Simulation summary

At the DFT-r2SCAN level, Y3Pd12Ga in P4/mmm, No. 123 shows a ρλ along the worst axis of 21.9 ×10⁻¹⁶ Ω m².